VCr8 (space group I4/mmm)
functional: TM
average DOS within approximately ±0.2 eV of the Fermi level: 0.575 states/eV per atom

Sc4Ni3PtCu4Sn4 (space group P-43m, cubic)
functional: DFT-PBEsol
remark: doubtful
real refractive index (589 nm): 2.972

Cs2Pt3Te4 (space group Fmmm), neutral Pt vacancy (site 1 of 2), 36-atom cell
functional: r²SCAN+D3(BJ)-ATM
calculated widest gap in the density of states around EF: 0.937 eV
calculated energy separation between the highest filled and lowest empty states: 0.000 eV

IrRh2Ni5 (space group I4/mmm), In substituting for Ir, 1 in 4
functional: DFT-PBEsol
a-axis lattice constant: 5.174 Å
c lattice constant: 7.129 Å
⟨dNN⟩ (dopant site, 12-fold coordination): 2.615 Å
ΔV_atom/V_atom: 1.351 %

Cu2ZnSnSe4 (space group I-42m), Rh substituting for Cu, 10% Rh
functional: PBEsol+DMFT
largest lasting magnetic moment of any d shell in the paramagnetic regime: 1.410 Bohr magnetons
maximum equal-time d-shell moment: 1.675 Bohr magnetons

Rb2CdSe2O6 (space group R-3m, rhombohedral), P on the O site, 1 in every 24 substituted
functional: hybrid DFT (HSE06)
a-axis lattice constant: 5.856 Å
c lattice constant: 20.25 Å
average distance from the dopant site to its nearest neighbor: 2.229 Å
ΔV_atom/V_atom: 3.926 %

NbSe2 (space group P63/mmc, hexagonal), Ti on the Nb site (site 2 of 2), x_Ti = 8.33%
functional: r²SCAN+rVV10
a-axis lattice constant: 3.486 Å
c lattice constant: 25.14 Å
⟨dNN⟩ (dopant site, 6-fold coordination): 2.583 Å
ΔV_atom/V_atom: 0.641 %

YAgSSe(001) slab (space group P21, monoclinic), d_slab = 13.0 Å
functional: hybrid DFT (HSE06)
calculated VBM–CBM gap: 2.49 eV

V5Ru2Fe(100) slab (space group I4/mmm, tetragonal), d_slab = 4.1 Å
functional: DFT-PBEsol
average DOS within approximately ±0.2 eV of the Fermi level: 1.284 states/eV per atom

Ca2PdAl3 (space group R-3m), In substituting for Al, 1 in 12
functional: PET-OMat-S (machine-learned potential)
ΔE_sub: 0.13 eV

Pb4CdSTe4 (space group C2/m, monoclinic), neutral Te on the Pb site (next to 3 S and 3 Te), 30-atom supercell
functional: AM05
calculated widest gap in the density of states around EF: 0.326 eV
calculated energy separation between the highest filled and lowest empty states: 0.326 eV

Al2GaP2As(010) slab (space group Imm2, orthorhombic), d_slab = 7.8 Å
functional: HSE06@PBE
CBM depth below vacuum: 3.95 eV

WSSe (space group Pmma, orthorhombic), neutral Se self-interstitial, 24-atom cell, chemical potentials of the pure elements
functional: rVV10
remark: doubtful: the cells may differ in a second way, such as a distortion that only some of them made, so their differences needn't come from the stated change
E_f: 3.00 eV

MgVO3 (space group Cmcm, orthorhombic)
functional: hybrid DFT (HSE06)
calculated energy separation between the highest filled and lowest empty states: 4.027 eV
largest local magnetic moment (spin contribution): 0.793 Bohr magnetons

HfSHBr (space group R3m, rhombohedral)
functional: GLLB-SC
effective mass of electrons: 0.80 m0

CsAlTe2 (space group C2/c)
functional: DD-RSH-CAM
calculated VBM–CBM gap: 3.36 eV

Sc3Au3ZnSn2 (space group Amm2, orthorhombic)
functional: r²SCAN+D3(BJ)+SOC
average DOS within approximately ±0.4 eV of the Fermi level: 0.384 states/eV per atom

AgInS2(100) slab (space group Pmn21, orthorhombic), d_slab = 10.3 Å
functional: BEEF-vdW
ionization potential (IP): 5.83 eV

Ba4SrAu5 (space group P4/mmm, tetragonal)
functional: DFT-PBEsol
calculated VBM–CBM gap: 0.00 eV

inverse perovskite Ba3SiO(001) slab, d_slab = 7.4 Å
functional: DFT (r2SCAN)
E_surf: 0.41 J/m²

MnNiP(001) slab (space group P4/nmm, tetragonal), d_slab = 11.6 Å
functional: DFT (LDA)
remark: doubtful: it includes the strain energy of another functional's geometry
E_surf: 1.59 J/m²

Pb6STe5 (space group P-3m1), Cu substituting for Pb (site 2 of 3), 1 in 24
functional: DFT (r2SCAN)
remark: doubtful
ΔE_sub: 1.75 eV

CoCu8(001) slab (space group I4/mmm, tetragonal), d_slab = 7.1 Å
functional: hybrid DFT (HSE06)
work function Φ: 4.34 eV

In2ZrTe3 (space group C2/m)
functional: vdW-DF-cx
calculated VBM–CBM gap: 0.00 eV

Sr3Cu2Ge3 (space group Cmcm, orthorhombic)
functional: vdW-DF3-opt1
average DOS within approximately ±0.4 eV of the Fermi level: 0.517 states/eV per atom

Mg3Zn3Ga2 (space group Cmcm), (010) surface, 10.2 Å film
functional: DFT-PBEsol
E_surf: 0.81 J/m²

HfZrCoSi2 (space group C2/m), (010) surface, 7.7 Å film
functional: DFT-PBEsol
average DOS within approximately ±0.2 eV of the Fermi level: 0.967 states/eV per atom

Al4NP3(11-20) slab (space group R3m, rhombohedral), d_slab = 5.5 Å
functional: DFT (r2SCAN)
calculated minimum vertical band gap: 0.951 eV

VWRu(100) slab (space group P4/nmm, tetragonal), d_slab = 7.6 Å
functional: PBEsol+DMFT
calculated VBM–CBM gap: 0.00 eV

CdHgZn2Se4 (space group Pm, monoclinic)
functional: DFT (r2SCAN)
G_Hill: 20.95 GPa
modulus of elasticity (Hill average): 55.99 GPa
maximum phonon frequency at Γ (simulation cell): 215.4 1/cm
alloy formation enthalpy from the Pmn21 parent compounds HgZnSe2 and CdZnSe2: 0.539 meV per atom
Poisson's ratio (Hill): 0.336
longitudinal wave velocity of the polycrystalline aggregate: 3.718 km s⁻¹

Mg2LaPd2(100) slab (space group I4/mmm, tetragonal), d_slab = 6.2 Å
functional: DFT-PBEsol
remark: doubtful
average DOS within approximately ±0.2 eV of the Fermi level: 0.369 states/eV per atom

Mg2Y3Au3Zn(010) slab (space group Amm2, orthorhombic), d_slab = 6.5 Å
functional: hybrid DFT (HSE06)
average DOS within approximately ±0.2 eV of the Fermi level: 0.729 states/eV per atom